According to HSE06, AlNbO4 (space group Pnc2) (remark: without LO-TO splitting) has a highest zone-center phonon of 897 cm-1.
At the HSE06 level, Cu2InGaSe4 (space group I-4) shows a calculated band gap of 1.10 eV.